Calculated properties

LAK with a full core hole on r2SCAN geometries gives an O atom (neighbours Ga at 1.89 Å (which has 4 O), In at 2.12 Å (3 O), In at 2.15 Å (5 O); 3.39 Å from the defect) at an O vacancy (charge 0; the missing O was bonded to 2 In and 2 Zn; nearest metals In at 1.5 Å, Zn at 2.3 Å, In at 2.3 Å, Zn at 3.3 Å and Ga at 3.4 Å) in amorphous InGaZnO4 with a low mass density of 5.24 g cm⁻³ (convolved with a 1 eV broadening function, energies calibrated on the observed peak of ZnO) (remark: such values missed their lab check; a learned potential made the glass) an onset of the O K-edge absorption (where the cross-section reaches 0.25 Mb) of 531.16 eV, a centroid of the O K-edge absorption (over 528 to 548 eV) of 538.10 eV, a peak energy of the O K-edge absorption (1st of 3 peaks) of 532.9 eV, a peak energy of the O K-edge absorption (2nd of 3 peaks) of 536.2 eV and a peak energy of the O K-edge absorption (3rd of 3 peaks) of 542.2 eV.